Calculated properties

Formula  Space group  System  Functional  Remark  Result
InAl5As6  P1  neutral As vacancy (site 6 of 6), 24-atom cell  r²SCAN  doubtful  net spin moment of the cell 0.442 μB; largest spin moment on one atom 0.049 μB
monoclinic ordered Si₁.₅Ge₁.₅N₄  Pm, No. 6  V_{Si}⁰ defect (site 3 of 3), calculated in a cell of 28 atoms  GGA-PBE  -  net spin moment of the cell 4 μB
trigonal Hf₂S₅SeZr  P3m1, No. 156  Cl_{S} defect (site 4 of 5), 1 in every 20 substituted  HSE  doubtful  net spin moment of the cell 0.500 μB; largest spin moment on one atom 0.065 μB
triclinic CuLiO₄P  P1̄, No. 2  F_{O} defect (site 3 of 8), 1 in every 16 substituted  PBEsol+D3  -  net spin moment of the cell 1.074 μB; largest spin moment on one atom 0.556 μB
hexagonal ordered In₀.₅Ga₀.₅Se  P6̄m2, No. 187  V_{In}⁰ defect, calculated in a cell of 32 atoms  LDA  doubtful  net spin moment of the cell 0.499 μB; largest spin moment on one atom 0.042 μB
SmSI-type hafnium nitride chloride  -  V_{Hf}⁰ defect, calculated in a cell of 24 atoms  LDA  -  net spin moment of the cell 2 μB; largest spin moment on one atom 0.388 μB
tetragonal KLaO₆Ti₂  P4/mmm, No. 123  V_{K}⁰ defect, calculated in a cell of 40 atoms  LDA  doubtful  net spin moment of the cell 0.175 μB; largest spin moment on one atom 0.010 μB
cubic ordered Al₀.₇₅In₀.₂₅N  P4̄3m, No. 215  V_{N}⁰ defect, calculated in a cell of 32 atoms  SCAN  -  net spin moment of the cell 1 μB; largest spin moment on one atom 0.069 μB
trigonal Al₂In₃N₆Sc  P3m1, No. 156  V_{In}⁰ defect (site 3 of 3), calculated in a cell of 36 atoms  GGA-PBEsol  doubtful  net spin moment of the cell 3 μB; largest spin moment on one atom 0.511 μB
Hf3ZrSe8  P-3m1  neutral Hf vacancy (site 1 of 2), 36-atom cell  PBE+D3(BJ)  doubtful: the moment doesn't fit the electron count, so bands are partly filled on this k-mesh  net spin moment of the cell 1.75 μB; largest spin moment on one atom 0.177 μB
rutile-type vanadium(II) fluoride  -  v_{V}⁰ defect, calculated in a cell of 24 atoms  GGA-PBE  -  net spin moment of the cell 19 μB; largest spin moment on one atom 2.633 μB
orthorhombic ordered PbZr₀.₅Ti₀.₅O₃  Pmm2, No. 25  N_{O} defect (next to 2 Zr), with 8.33% nitrogen  PBE+U  -  net spin moment of the cell 1 μB; largest spin moment on one atom 0.643 μB
trigonal ordered MoS₀.₂₅Se₀.₇₅Te  P3m1, No. 156  I_{Te} defect (site 3 of 4), 1 in every 12 substituted  PBE+D3(BJ)  doubtful  net spin moment of the cell 0.165 μB; largest spin moment on one atom 0.030 μB
trigonal ordered W₀.₅Mo₀.₅S₁.₅Te₀.₅  P3m1, No. 156  Cl_{S} defect (site 1 of 3), with 16.7% chlorine  PBE0  doubtful  net spin moment of the cell 0.111 μB; largest spin moment on one atom 0.089 μB
trigonal Al₃Ga₂InN₆  P3m1, No. 156  Alᵢ⁰ defect, calculated in a cell of 48 atoms  GGA-PBE  -  net spin moment of the cell 1 μB; largest spin moment on one atom 0.103 μB
monoclinic ordered In₀.₅Ga₀.₅N  Cm, No. 8  V_{Ga}⁰ defect (site 1 of 3), calculated in a cell of 36 atoms  GGA-PBEsol  -  net spin moment of the cell 2.925 μB; largest spin moment on one atom 0.431 μB
trigonal ClHf₄S₅Se₂  P3m1, No. 156  well-separated dopants  rVV10  doubtful: the moment doesn't fit the electron count, so bands are partly filled on this k-mesh  net spin moment of the cell 0.520 μB; largest spin moment on one atom 0.049 μB
monoclinic CuLiO  C2/m, No. 12  V_{Cu}⁰ defect (5-fold site), calculated in a cell of 24 atoms  PBE+U+D3(BJ)  -  net spin moment of the cell 1 μB; largest spin moment on one atom 0.221 μB
T2-Al₂C₂Mg  -  P_{C} defect, with 8.33% phosphorus  GGA-PBEsol  doubtful  net spin moment of the cell 0.096 μB; largest spin moment on one atom 0.001 μB
LiBO2  P21/c  neutral B vacancy, 32-atom cell  GGA-PBE  -  net spin moment of the cell 3 μB; largest spin moment on one atom 0.637 μB
Bi₂GeTe₄  -  Pb_{Bi} defect in a sheet, +1% in-plane biaxial strain, 1 in 8 substituted  GGA-PBEsol  doubtful: the moment doesn't fit the electron count, so bands are partly filled on this k-mesh  net spin moment of the cell 0.634 μB; largest spin moment on one atom 0.045 μB
hexagonal N₇Nb₆Ta  P6̄m2, No. 187  F_{N} defect (site 2 of 4), with 14.3% fluorine  r²SCAN  doubtful  net spin moment of the cell 0.116 μB; largest spin moment on one atom 0.034 μB
monoclinic ordered In₀.₈Al₀.₂P₀.₂As₀.₈  Cm, No. 8  V_{As}⁰ defect (site 2 of 4), calculated in a cell of 30 atoms  r²SCAN  doubtful  net spin moment of the cell 0.111 μB; largest spin moment on one atom 0.017 μB
orthorhombic ordered AlTa₀.₅Nb₀.₅O₄  Pnc2, No. 30  W_{Ta} defect, 1 in every 4 substituted  GGA-PBEsol  -  net spin moment of the cell 1 μB; largest spin moment on one atom 0.568 μB
rhombohedral Bi₂MgS₆Ti  R3, No. 146  Cd_{Bi} defect (site 2 of 2), 1 in every 6 substituted  PBEsol0  doubtful  net spin moment of the cell 0.000 μB; largest spin moment on one atom 0.000 μB
orthorhombic tridymite (silica)  C222₁, No. 20  As_{O} defect (site 2 of 3), with 12.5% arsenic  GGA-PBEsol  -  net spin moment of the cell 1 μB; largest spin moment on one atom 0.398 μB
tetragonal tungsten trioxide  P4/nmm, No. 129  Oᵢ⁰ defect, calculated in a cell of 32 atoms  LDA  doubtful: the moment doesn't fit the electron count, so bands are partly filled on this k-mesh  net spin moment of the cell 2.222 μB; largest spin moment on one atom 1.808 μB
YVO4  I41/amd  Ti substituting for V, 1 in 6  LDA  -  net spin moment of the cell 1 μB; largest spin moment on one atom 0.134 μB
BiSSbTe₂  -  P_{Te} defect (next to 2 Bi and 1 Sb) in a sheet, with 12.5% phosphorus  GGA-PBEsol  doubtful  net spin moment of the cell 0.353 μB; largest spin moment on one atom 0.027 μB
MgZn2O3  P3m1  N substituting for O (next to 3 Mg and 1 Zn), 16.7% N  TPSS  -  net spin moment of the cell 0.975 μB; largest spin moment on one atom 0.700 μB
trigonal Al₅GaN₆  P3m1, No. 156  V_{Ga}⁰ defect, calculated in a cell of 48 atoms  r²SCAN+D4  -  net spin moment of the cell 3 μB; largest spin moment on one atom 0.530 μB
monoclinic ordered BeAl₁.₅Ga₀.₅O₄  Pm, No. 6  V_{Al}⁰ defect (site 1 of 3), calculated in a cell of 42 atoms  PW91  -  net spin moment of the cell 3 μB; largest spin moment on one atom 1.018 μB